First-principles data

formula; symmetry; system; method; remark; result
chlorine transfer from adsorbed SiCl2OCH(CH2N(CH3)2)(CH3) to the Ni-terminated δ-Ni2Si(100) surface (b < a < c cell) leaving adsorbed SiClOCH(CH2N(CH3)2)(CH3); -; -; RPBE//rev-vdW-DF2; not checked against measurements; reaction energy at infinite separation of the adsorbed species -0.18 eV
an O vacancy near the interface of amorphous Al2O3 on amorphous In3GaZn2O8; -; 0.6 Å into the amorphous In3GaZn2O8 from interface 2, at a site bonded to 1 Al + 1 Ga + 1 In; TASK; "one site in one model; one charge is only metastable; the glass itself may hold the carrier; not converged with the cell's size; a lower structure may be missing; the same calculation in HSE06 missed its lab check"; (+2/+1) charge transition level above the a-In3GaZn2O8 VBM 2.40 eV
V_O near the a-ZrO2/a-Al2O3 interface; -; 2.0 Å into the amorphous Al2O3 from interface 2, at a site bonded to 3 Al + 1 Zr, Fermi level at the VBM of amorphous ZrO2, against O2 molecules; HSE; "one site in one model; includes a wider rearrangement of the stack; not converged with the cell's size; not checked against measurements"; defect formation energy in charge state +1 2.70 eV
amorphous InGaZnO4 generated with a cooling rate of 3 K/ps; -; "Zn atom (bonded to 4 O; 3.78 Å from the defect) at an O vacancy holding one H (charge -1; as H on metal; the missing O was bonded to 2 In and 1 Ga; nearest metals Ga at 1.5 Å, In at 1.8 Å, In at 2.3 Å, Zn at 3.1 Å and Zn at 3.2 Å)"; HSE06 on r2SCAN geometries; "such values missed their lab check; a learned potential made the glass; it may ionize in a larger cell; metals trap two of the electrons, and in HSE06 such forms are almost never as stable as charge +1"; ⁶⁷Zn C_Q -11.9 MHz
InGaZnO4 (space group R3m) doped with 3.1×10²¹ cm⁻³ W on 25% of the In sites; -; crystal with Ga and Zn in separate layers, periodic array of neutral dopants, at the undoped r2SCAN lattice, no spin-orbit coupling; LAK on r2SCAN geometries; "the same calculation in HSE06 missed its lab check; dopant states pin the Fermi level, so the carrier count is an estimate"; "c-axis optical effective mass of the undoped host at the same electron density in the rigid-band approximation 0.346 m₀; free-carrier optical mass for light polarized perpendicular to c (rigid-band host, equal electron concentration) 0.344 m₀"
free-standing (011) slab of polar orthorhombic (Pca21) Hf0.5Zr0.5O2 with 8 cation layers; -; polar axis c, Hf and Zr in alternate planes, with 2 H2O taken up on each face and 1 × (H⁺ taken off on the positive face and H⁺ added on the negative face) per 37 Å² cell; r2SCAN on r2SCAN+rVV10 geometries; not checked against measurements; "γ_surf (mean of both faces, relative to the crystal and free H2O at 0 K) 0.28 J m⁻²; E_rel w.r.t. monoclinic P21/c bulk and H2O(g) at 0 K 136.3 meV per cation; bulk energy of the parent phase with respect to monoclinic P21/c bulk 54.6 meV per cation"
the gas-phase reaction Sn(nPr)4 → SnH(nPr)3 + propene; -; -; CCSD(T)//PBE0-D3(BJ); not checked against measurements; enthalpy of activation, ΔH‡, at T = 298 K for one step 305.7 kJ/mol
RuF3(ads) on Ru(0001); -; -; optB88-vdW//rev-vdW-DF2; "the same calculation in rev-vdW-DF2 missed its lab check on binding energies; some starts fell apart, so it may be short-lived"; "adsorption free energy in the harmonic approximation at 200 °C and 10 Pa -3.00 eV; adsorption free energy in the harmonic approximation at 300 °C and 10 Pa -2.70 eV; adsorption free energy in the harmonic approximation at 400 °C and 10 Pa -2.40 eV"
Ti5Si3; P63/mcm; Si_{Ti} defect, the 4d Ti site; PBEsol + defect scattering theory; "not checked against measurements; only the initial slope, as a whole at.% may add far less"; Δρ_0,avg/c in the dilute limit 74.9 μΩ cm per at.%
EtOH adsorbed on α-quartz SiO2(0001) with 9.7 geminal silanols per nm²; -; coverage 0.70 per nm², intact; r2SCAN+rVV10; -; "E_def,surf 0.30 eV; deformation energy of the adsorbate 0.01 eV; adsorbate-surface interaction energy relative to the deformed fragments -1.01 eV; dispersion component of the adsorption energy from the nonlocal correlation functional -0.18 eV"
tetragonal SnO; -; Mo_{i} defect, with the pure elements as reservoirs; HSE; "an unsure finite-size correction; a lower state may be missing; a hybrid suits this metal reservoir poorly; not checked against measurements"; "formation energy ΔE_f with the Fermi level at the center of the bandgap 3.83 eV; equilibrium charge state for a mid-gap Fermi level 1 e; energy of formation for net charge +2 with the electron chemical potential at the VBM 3.62 eV; energy of formation for net charge +1 with the electron chemical potential at the VBM 3.65 eV; energy of formation for net charge 0 with the electron chemical potential at the VBM 3.95 eV"
gaseous SbCl2Br; -; name: bromodichloroantimony; ωB97X-D3(BJ); -; "Hirshfeld atomic charge of Sb 0.47 e; per-atom Cl Hirshfeld charge -0.17 e; Hirshfeld atomic charge of Br -0.14 e"
wurtzite AlN with Be on 4.17% of the cation sites and O on 4.17% of the anion sites; -; stress-free, one quasi-random Al46Be2N46O2 cell, uniform polarization reversal through the layered hexagonal structure; r2SCAN+rVV10; -; "average anion displacement relative to the cations 1.182 Å; effective anion charge averaged over the switching path -2.92 e"
gas-phase ion-pair dissociation e⁻ + IrClBr3 → IrClBr2⁺ + Br⁻ + e⁻; -; -; PBE0-D3(BJ)//ωB97X-D3(BJ); "not checked against measurements; a ground state's spin is unsure"; E_th (thermochemical, 0 K) 7.76 eV
hydroxylated α-Al2O3(0001), with 15.3 bridging OH per nm²; -; "Zr atom (in Cl3Zr; bonded to 3 Cl, and to 3 O of the surface) of the adsorbed product of the step O-H* + ZrCl4 → O-ZrCl3* + HCl, coverage 0.73 per nm²"; PBEsol ΔSCF on r2SCAN+rVV10 geometries; "not checked against measurements; the product may have lower forms; less sure for a transition metal in a compound"; Zr 3d5/2 binding energy shift relative to Zr bonded to 4 Cl in gas-phase ZrCl4 -3.08 eV
polar o-phase of HfO2 (Pca2₁); -; (001) film at +2% biaxial strain, uniform polarization reversal with oxygen crossing the cation planes, through Pbcm; HSE06 on r2SCAN+rVV10 geometries; -; theoretical VBM–CBM gap (at the transition state) 5.68 eV
amorphous Si2N2O with 1.7 NH2, 3.4 OH and 3.4 NH per nm²; -; "surface O atom (bonded to 2 Si; 2.8 Å below the surface's top heavy atom; one of 5 alike)"; r2SCAN ΔSCF on r2SCAN+rVV10 geometries; "its lab check passed, but had no case like this; one small patch, and a learned potential made the glass; the surface is metastable, as it has a lower form"; "oxygen 1s ionisation energy referred to the vacuum level and calibrated against one measured line 536.64 eV; O 1s core-level shift with respect to the substrate line 0.29 eV; initial-state component of the O 1s binding energy shift with respect to the substrate line 0.04 eV; O 1s final-state shift vs. the substrate line 0.25 eV"
molecular O2 trapped interstitially in an amorphous In/Ga/Zn oxide, In:Ga:Zn = 1:3:2; -; at a site beside a void where it rests at charge 0 as a triplet O2 molecule, with O bonded to no metal, and O bonded to no metal; HSE; "a learned potential made the glass; not checked against measurements, and a related check on crystals missed; one site in one model"; effective electron correlation energy (U) -0.01 eV
Mo(HN(CH3)2)(NH) adsorbed on Mo/N-terminated β-Mo2N(001); -; -; optB88-vdW//rev-vdW-DF2; the same calculation in rev-vdW-DF2 missed its lab check; formation energy taking Mo(s), CH4(g), NH3(g) and H2(g) as the reference states 1.04 eV
reaction 1/2 [RhCl(PF3)2]2(g) + 1/2 H2(g) → Rh(s) + 2 PF3(g) + HCl(g); -; -; RPBE//rev-vdW-DF2; this method missed its lab check, putting depositions too far uphill; "ΔE_elec of reaction 0.91 eV; reaction free energy at 200 °C with each gas at 1 bar -0.77 eV; reaction free energy at 300 °C with each gas at 1 bar -1.09 eV; reaction free energy at 400 °C with each gas at 1 bar -1.40 eV"
LaF3(0001); -; reaction La* + 3 F* + 2 SiH4(g) → La vacancy + LaH2F(g) + 2 SiH3F(g) at a top La atom (originally bonded to 9 F), 1.33 nm² cell; ωB97M-V//r2SCAN+rVV10; r2SCAN+rVV10 missed its lab check on which materials etch; overall reaction energy per removed atom 9.15 eV
amorphous In-Ga-Zn oxide (In:Ga:Zn = 5:1:6); -; "In atom (bonded to 5 O; 2.82 Å from the defect) at interstitial H (charge +1; as a hydroxyl; nearest metals In at 2.6 Å, In at 2.6 Å, In at 2.7 Å, In at 2.8 Å and Zn at 3.5 Å)"; r²SCAN; "not checked against measurements; a learned potential made the glass; includes a lasting rearrangement of the glass; without the cell's charged background, about 0.2 eV higher per unit of positive charge; with the core hole its sign may differ"; "In 1s binding energy shift in the initial-state approximation, relative to the In mean in the pristine film 0.13 eV; initial-state In 1s core-level binding energy shift relative to the same atom in the defect-free structure -0.06 eV"
4H-SiC; -; Fe_{i} defect, 4H polytype, charge +2, no free-carrier scattering, 1e20 defects/cm³, averaged over directions; PBEsol (partly with r2SCAN force constants) + T-matrix and Boltzmann transport; "the same calculation in r2SCAN missed its lab check on dopants that give free carriers; the defect's scattering is probably a little low"; lattice thermal conductivity κ_L at 300 K with the defect modeled as a massless force-constant perturbation 320 W m⁻¹ K⁻¹
bare Mo(110) surface; -; "reaction MoCl5 → MoCl4* + Cl* at a full inhibitor layer of HCOOH (bound by HCOOH → CHO2* + ½ H2; 7.2 per nm²), less one molecule per cell,, 1.54 nm² cell"; optB88-vdW//r2SCAN+rVV10; "not checked against measurements; a product has no bond to the surface, and might desorb; the inhibitors move aside, over an unknown barrier"; reaction energy with the products still adsorbed, referenced to the separated reactants -1.71 eV